Simulation summary

| compound | space group | case | theory | result |
|---|---|---|---|---|
| Al₂Co₂Sn | P-3m1 | on the lattice of Co2Al2Ge | LAK | mean density of states in a window of roughly ±0.2 eV centred on E_F 0.549 states/eV per atom |
| SeTe₇Zn₈ | Pmm2 | +2.4% shear strain between [100] and [001] | PBEsol | calculated electronic band gap 0.97 eV |